{"formula": "amorphous phase of Al₂SiO₅", "case": "reaction Si-O + H2O → Si-OH + H-O of one molecule with one Si-O bond, min. found across such bonds", "xc": "PBE0-D3(BJ) on r2SCAN+rVV10 geometries", "remark": "barely checked against measurements; a learned potential made the glass; probably about 0.2 eV too low, to judge by coupled cluster on molecules; the search is unsure in glasses with a metal; the attacked bond doesn't fully break", "transition-state energy (relative to the free gas and the empty glass) [eV]": -0.33}
{"formula": "copper (Cu)", "sg": "Fm3̄m", "case": "Cl interstitial migration, highest-energy TS for 3D migration, Cl neighbors: 4 Cu", "xc": "r2SCAN", "Bader charge of Cl [e]": -0.56, "Bader volume of Cl [Å³]": 13.8}